First-principles data

Crystal	Symmetry	Case	Theory	Remark	Result
atomic Si adsorbed on Si-terminated NiSi2(111) precovered with 15.6 Si per nm²	-	lateral cell area: 1.15 nm²	rev-vdW-DF2	the surface itself rearranges	Bader net charge Q_ads 0.14 e; change in work function due to adsorption -0.09 eV; harmonic ν_max of the adsorbate 251 1/cm
wurtzite GaN	P63mc	Mn on Ga's site next to a vacancy of Ga, charge +2, spin 5/2, about Cs symmetry, nucleus: Mn with 4 N at 1.68 to 1.87 Å, part of the defect and with the most spin	r2SCAN on HSE06 geometries	not checked against measurements; a state with opposed spins is lower; the ground state is unsure; the sign means little, as η is near 1	e²Qq/h (⁵⁵Mn) 20.9 MHz
reaction HfCpCl3* → Hf(cyclo[CCHCHCHCH])Cl3* + H* on Si-terminated HfSi(210) (axes b < c < a)	-	-	optB88-vdW//rev-vdW-DF2	the same calculation in rev-vdW-DF2 missed its lab check; the barrier may be too low, as DFT didn't follow the whole path	activation energy (E_a) relative to the adsorbed reactant state 0.95 eV; transition-state energy relative to the gas-phase reactant -1.45 eV
NiCl2(10-14) with an extra NiCl2 formula unit	-	reaction NiBr* + Cl* → NiClBr(g) at the added Ni atom (originally bonded to 4 Cl), A = 1.44 nm² per surface cell	RPBE//r2SCAN+rVV10	not checked against measurements	etch product desorption energy 0.22 eV